## bare monoclinic-phase HfO₂ (-111) substrate, surface O atom (bonded to 2 Hf, and to Zr of the adsorbate; level with the adsorbate-free surface's top heavy atom) beside the adsorbed product of the step Zr(NMe2)4 → Zr(NMe2)3* + NMe2*, areal coverage of 0.76 per square nanometer
r2SCAN+rVV10 results
remark: the product may have lower forms
length of the shortest oxygen–hafnium bond: 2.08 Å
longest O–Hf bond length: 2.21 Å
surface–adsorbate O–Zr bond length: 1.98 Å